Calculated properties

| crystal | symmetry | system | method | remark | result |
|---|---|---|---|---|---|
| monoclinic HfO2 | P21/c, monoclinic | (C_O–Zr_Hf) defect complex, charge +3, spin 1/2, on the O site with 3 Hf at a mean 2.08 Å, about C1 symmetry, nucleus: Hf with 6 O at 2.03 to 2.28 Å and 1 C at 2.45 Å, 2.45 Å from the atom with the most spin | HSE06 | - | spin density integrated over the atom's Voronoi cell 0.050 electrons; local s-channel spin population (PAW-sphere projection) 0.002 electrons; PAW-sphere p spin population of the atom 0.004 electrons; d-orbital spin population in the atom's PAW sphere 0.038 electrons |
| 4H-SiC | - | (B_C–Ge_Si) defect complex, 4H polytype, charge +1, spin 1, on the hexagonal site of Si and the quasi-cubic site of C, about C1 symmetry, nucleus: Si with 3 C at 1.87 to 1.89 Å and 1 B at 1.99 Å, 1.99 Å from the atom with the most spin | r2SCAN on HSE06 geometries | the ground state is unsure | spin density integrated over the atom's Voronoi cell 0.070 electrons |